When a free-standing (101) slab of polar orthorhombic (Pca21) Hf₀.₅Zr₀.₅O₂ with 8 cation layers (polar axis: c, ordering: alternate Hf and Zr planes, adsorbate loading per face: 3 NH₃ per 37 Å²) is calculated with LDA on r²SCAN+rVV10 geometries (remark: not checked against measurements; includes the effect of the field from its faces' net charge; it may have no barrier to the lower form; only metastable), the surface excess energy per unit area relative to the parent crystal and gaseous NH₃ at 0 K, averaged over both sides is 0.278 J m⁻² and the formation energy relative to monoclinic P21/c bulk and gas-phase NH₃ at 0 K is 123.3 meV per cation.